Calculated properties

compound & space group & system & theory & remark & result \\
\hline
ferroelectric LiTaO3 & R3c & Y on Li's site & DD-RSH-CAM & - & (2+/+) charge transition level below the CBM 0.60 eV \\
the reaction Ni(iPr-amd)* → Ni(CH3CH(CH3)NC(CH3)NC(CH3)CH3)* + H* on Al-terminated NiAl(100) & - & iPr-amd: N,N'-diisopropylacetamidinate & harmonic transition-state theory on r2SCAN+rVV10//rev-vdW-DF2 & the same calculation in rev-vdW-DF2 missed its lab check on barriers; the barrier may be too low, as DFT didn't follow the whole path & log10 of the forward rate constant in s⁻¹ at 200 °C 7.9; log10 of the forward rate constant in s⁻¹ at 300 °C 8.8; log10 of the forward rate constant in s⁻¹ at 400 °C 9.4; common logarithm of the rate constant of the back reaction in s⁻¹ per site, at 300 °C and unit coverages 5.6 \\
amorphous In-Ga-Zn-O (In:Ga:Zn = 2:1:1) & - & O atom (bonded to 2 In, 1 Ga and 1 Zn; 3.25 Å from the defect) at an O vacancy (charge 0; the missing O was bonded to 1 In, 2 Ga and 1 Zn; nearest metals Ga at 1.6 Å, Ga at 1.6 Å, In at 2.2 Å, Zn at 2.4 Å and In at 3.7 Å) & LAK on r2SCAN geometries & such values missed their lab check; a learned potential made the glass & C_Q(¹⁷O) -1.89 MHz \\
GaAs & - & As vacancy adjacent to a Be-for-Ga substitution (V$_\text{As}$–Be$_\text{Ga}$), μ$_{tot}$(q = -1) = 1 μB, μ$_{tot}$(q = -2) = 0 μB & DD-r2SCAN & one charge is never the lowest (negative U); the pair isn't bound at some charges; one vibration describes it poorly; such values missed their lab check & S$_{HR}$ in charge state -1, from the geometry of charge state -2 45; effective phonon energy at charge -1, -1/-2 configuration coordinate 9 meV; S$_{HR}$ in charge state -2, from the geometry of charge state -1 38; effective phonon energy at charge -2, -1/-2 configuration coordinate 13 meV; free-to-bound emission linewidth at 0 K (hole capture in charge state -2) 0.12 eV \\
ordered Mg$_{0.5}$Zn$_{0.5}$O & Pmc2$_{1}$ & Pb-for-Zn substitution (Pb$_\text{Zn}$), alloy with ordered site occupancies & HSE & - & no-phonon line energy for hole trapping by the defect in charge state 0 2.09 eV; Franck–Condon shift for hole capture at charge 0 0.86 eV; mean energy of the phonons coupled to hole capture by a centre of charge 0 57 meV; HR factor S, lower limit (h⁺ capture, charge state 0) 15.3; classical barrier ΔE$_{b}$ for non-radiative hole capture in the 0 charge state 0.44 eV; luminescence band maximum for radiative capture of a hole by the defect with charge 0 1.23 eV \\
thermal ALD of TiSi2 on Si-terminated C49-TiSi2(021) (axes a < c < b) from Ti(C6H6)2, then SiH3N(CH3)2 & - & doses: 10 Pa for 2 s then 100 Pa for 10 s, with 5 s purges & a mean-field microkinetic model on optB88-vdW//rev-vdW-DF2 (worse than guessing on published processes) & this model missed its lab check; growth from the precursor alone may be false; the model has no sink for the precursor's carbon, so any that stays limits growth; no growth of TiSi2, with solid C favoured; that may be false, as this functional puts deposition too far uphill; the lack of growth may be false, as a ligand can't leave in the model & net growth per cycle of silicon at a deposition temperature of 100 °C 0.00 atoms/nm²; net growth per cycle of titanium at a deposition temperature of 100 °C 0.00 atoms/nm²; net growth per cycle of silicon at a deposition temperature of 200 °C 0.00 atoms/nm²; net growth per cycle of titanium at a deposition temperature of 200 °C 0.00 atoms/nm² \\
OH/Si(111) at 1 ML coverage (one OH on every topmost Si) & - & etch step (*Si)3Si(OH) + H2O(g) → (*Si)2Si(OH)2 + *SiH (H2O breaking the Si-Si back bond), 1.15 nm² supercell & transition-state theory on r2SCAN+rVV10 & this method missed its lab check on barriers & log10 of the elementary-step rate per free surface site in s⁻¹ from the gas at p = 1 Torr and T = 250 °C -8.4; log10 of the elementary-step rate per free surface site in s⁻¹ from the gas at p = 1 Torr and T = 600 °C -4.4; log10 of the rate constant in s⁻¹ for reaction from the adsorbed state at 25 °C -17.1; log10 of the rate constant in s⁻¹ for reaction from the adsorbed state at 250 °C -4.4; log10 of the rate constant in s⁻¹ for reaction from the adsorbed state at 600 °C 2.4 \\
threefold-coordinated Ge atom with one dangling bond and three Ge neighbours, near the interface between SiO$_{2}$ and Ge(001) & - & Ge side of interface 2, d = 1.0 Å & TASK & one site in one model; shallow levels aren't counted & equilibrium charge state for any Fermi level position in the Ge gap -1 e \\
AlP:Be (F-43m, N_Be = 3.8×10²⁰ cm⁻³, 1.56% of Al sites) & - & regularly spaced neutral dopants, constrained to the pristine r2SCAN cell, no SO coupling & LAK on r2SCAN geometries & the same calculation in HSE06 missed its lab check & Drude effective mass for an equal density of holes in the rigid bands of the undoped host 0.660 m₀; unscreened plasma energy of the undoped host in the rigid-band approximation at the same hole concentration 0.891 eV \\
beta-Si$_{3}$N$_{4}$ (10$\bar{1}$0) (clean surface) & - & C atom (bonded to 3 H and Si; C-Si 1.86 Å) of intact adsorbed SiMe3Cl, adsorbed at a surface density of 0.76 × 10¹⁴ per cm² & HSE06 ΔSCF on r2SCAN+rVV10 geometries & its lab check passed, but had no case like this; at best metastable, as a reacted form is lower & E$_{B}$(C 1s) (adsorbate-free surface E$_{vac}$ = 0, calibrated to one experimental line) 291.06 eV \\
amorphous Ga-Zn oxide (Ga:Zn = 2:1) & - & Zn atom (bonded to 4 O and 1 H; to 4 O without the defect; 1.98 Å from the defect) at an O vacancy with one H 3.5 Å away (charge -1; as H on metal; the missing O was bonded to 2 Ga and 1 Zn; the metals nearest to the vacant site are Ga at 1.3 Å, Ga at 1.8 Å, Zn at 2.1 Å, Ga at 3.2 Å and Ga at 3.5 Å) & r²SCAN & not checked against measurements; a learned potential made the glass; metals trap two of the electrons; without the cell's charged background, about 0.2 eV higher per unit of positive charge; with the core hole its sign may differ & initial-state chemical shift of the Zn 1s binding energy from its mean in the defect-free film -0.04 eV; initial-state zinc 1s core-electron binding energy minus that of the same atom without the defect 0.06 eV \\
CoSi$_{2}$ & Fm$\bar{3}$m & randomly located carbon interstitial defects (C_i), 12.1 per 100 lattice sites, begun on the site that a DFT search chose, begun with parallel moments & LDA on PBEsol geometries & the interstitials may not be on their most stable site; many defects may have changed form on relaxing; some light atoms bonded to each other; not fully relaxed & density of states at the Fermi level 0.28 states/(eV atom) \\
AlTi$_{2}$C & P6$_{3}$/mmc & Cr hopping between interstitial positions & r²SCAN & - & Bader charge on Cr at the saddle point -1.42 e; magnetic moment of Cr at the transition state 3.30 μB; relaxation volume at the saddle point 13.1 Å³; minimum Cr-Al distance at the transition state 2.35 Å; minimum Cr-Ti distance at the transition state 2.82 Å \\
the reaction N2H4* → NH2NH* + H* on Ru(0001) precovered with 1.3 hfac per nm² & - & 1.59 nm² cell, hfac: hexafluoroacetylacetonate & optB88-vdW//rev-vdW-DF2 & the same calculation in rev-vdW-DF2 missed its lab check on clean surfaces' barriers; the clean surface's cell may differ in width & E$_{TS}$(covered) − E$_{TS}$(clean), both relative to the gas phase -0.47 eV \\
clean AlSb(110) surface & - & neutral Be atom on Al's site, surface cell area 1.61 nm² & r2SCAN+rVV10 & - & top-layer Be Bader charge 1.47 e; Be Bader charge, second atomic layer 1.47 e; q(Be) from Bader partitioning, layer 3 1.47 e; Be Bader charge (4th atomic layer) 1.48 e; net Bader charge on the Be atom in the sixth atomic layer 1.48 e \\
BN & F$\bar{4}$3m & antisite N on the B sublattice (N$_\text{B}$), charge +1, spin 1/2, about C3v symmetry, nucleus: N with 4 B at 1.55 to 1.57 Å, 2.4 Å from the atom with the most spin, mean of 3 alike & PBEsol on HSE06 geometries & - & isotropic ¹⁴N hfcc 5.58 MHz; ¹⁴N dipolar HFCC A$_{dip}$ (A∥ = A$_{iso}$ + 2A_dip) 1.40 MHz; e²Qq/h (¹⁴N) -0.16 MHz; ∫(ρ↑ − ρ↓) dV over the atom's Voronoi cell 0.023 electrons \\